* polar Pca2₁ phase of Hf₀.₅Zr₀.₅O₂ with 12.5 cat.% Y and compensating vacancies on 3.12% of O sites, film constrained in plane to the (001) net of the polar phase, biaxially strained by +2%, own lowest-energy orientation, alloy modeled by one Hf₁₄Zr₁₄Y₄O₆₂ SQS: r2SCAN+rVV10 mean Bader charge of Y 2.25 e, mean Bader charge of Hf 2.72 e, mean Bader charge of Zr 2.68 e, mean Bader charge of O -1.36 e
* ZrSiO₄ (space group I4₁/amd, tetragonal), vacancy-vacancy pair (V_O–V_Si), charge -3, spin 1/2, about Cs symmetry, nucleus: Zr with 7 O at 2.14 to 2.30 Å, with the most spin: r2SCAN on HSE06 geometries (remark: hardly checked against measurements for such a metal; the orbital term is left out, and may be large; the isotropic part lacks core polarization; in a test radical the isotropic part was over 25% off the all-electron value) axial ⁹¹Zr hyperfine coupling b (A∥ = a + 2b) -18.7 MHz
* RuTi (space group Pm3̄m, cubic), Mn-for-Ti substitution, chemical potentials bounded by the elemental phases or spontaneous vacancy formation, competing compounds not considered: RPBE on r2SCAN geometries (remark: not checked against measurements; may not be converged with the cell's size) solution energy (Ru-rich, Mn from bulk Mn) -0.12 eV, solution energy (Ti-rich, Mn from bulk Mn) 1.36 eV
* cubic In₂O₃, Ca-for-In substitution, 1 × 10²⁰ cm⁻³ defects in the +1 charge state on C2 indium sites, excluding phonon scattering by free carriers: r2SCAN + T-matrix and Boltzmann transport (remark: this method missed its lab check on dopants that give free carriers; the defect's scattering is probably a little low) reduction of the lattice thermal conductivity at 300 K 18 %, added thermal resistivity at 300 K 16 m K/kW
* sapphire (Al₂O₃), Tc-for-Al substitution, M_tot = 3 μ_B at q = +1, M_tot = 2 μ_B at q = 0: HSE (remark: such values missed their lab check) relaxation energy (charge +1, from the geometry of charge 0) 1.06 eV, Huang Rhys factor (charge +1, from the geometry of charge 0) 12, effective phonon energy (charge +1, along the +1/0 configuration coordinate) 82 meV, relaxation energy (charge 0, from the geometry of charge +1) 1.06 eV, Huang Rhys factor (charge 0, from the geometry of charge +1) 12, effective phonon energy (charge 0, along the +1/0 configuration coordinate) 81 meV
* diamond(111), with one H on each top C atom, after replacing 9.1 H per nm² by F, reaction H(surface) + HF(g) → F(surface) + H2(g), cell area 0.88 nm²: r2SCAN+rVV10 (remark: this method missed its lab check on metals) mean reaction energy (from zero up to this coverage) 0.79 eV, mean reaction energy (from 4.6 per nm² up to this coverage) 0.94 eV
* germanium-doped wurtzite Zn₀.₆₇Mg₀.₃₃O (4.17% of the cation sites) with 4.17% compensating cation vacancies, stress-free, one Zn₂₈Mg₁₆Ge₂O₄₈ SQS, most favourable unconstrained ferroelectric reversal path identified in a cell of 48 f.u.: HSE06 on r2SCAN+rVV10 geometries calculated band gap (at the transition state) 3.08 eV
* Al (space group Fm3̄m, cubic), randomly distributed substitutional Re on Al sites, concentration of 2.9 per 100 host sites: GGA-PBEsol density 3.28 g/cm³, volume change from the perfect crystal with as many sites (uncertain by 0.5 points or more) -1.5 %